Computed values

A neutral Sn-on-Au antisite defect (site 5 of 5) in triclinic Sn₄GaAu₅ (space group P1, #1) (30-atom cell, chemical potentials of the pure elements) was studied in r2SCAN meta-GGA, where its E_form equals 0.73 eV. monoclinic SnRh₂YMgSi (space group C2/m, #12) was studied in r2SCAN meta-GGA, where its crystal density equals 7.026 g/cc, its mean nearest-neighbor separation equals 2.590 Å, its length of lattice vector a equals 15.41 Å, its cell parameter along the b axis equals 4.267 Å, its c lattice constant equals 7.566 Å and its conventional-cell β equals 117.7 deg.